Simulation summary

Within r²SCAN + spin-orbit coupling, Ta4Fe2N (Fd-3m) is found to have a spin magnetisation of 0.53 T.